DFT results

Compound & Space group & Functional & Result \\
\hline
orthorhombic NbMo$_{2}$Si$_{6}$ & C222, orthorhombic & PET-MAD-S 1.6 (machine-learned potential) & wavenumber of the lowest-lying optical phonon at the Brillouin zone centre (negative if imaginary) 184.8 cm-1 \\
tetragonal V$_{3}$Pd$_{2}$ & I4/mmm, tetragonal & BEEF-vdW & cell volume per atom 14.4 Å³ per atom \\